DFT results

* neutral Hf–O bond hydrolysis in Hf(OH)F2–OHf(OH)3 (HfO2 cluster model) in water, hydrolyzed in pure water, 3 more waters included explicitly: ωB97M-V/C-PCM//B3LYP-D4 (remark: this method missed its lab check; includes the metal's uptake of water; the metal may hold too few waters; forms with a further bridge, which can be much lower, were left out) G_rel of the reactant complex (RC) at 25 °C, with the infinitely separated reactants set to zero -185.8 kJ mol⁻¹, Gibbs energy of activation Δ‡G from separated reactants (hafnium–oxygen bond cleavage, T = 25 °C) -112.7 kJ mol⁻¹, ΔG of the product complex vs. separated reactants (25 °C) -137.9 kJ mol⁻¹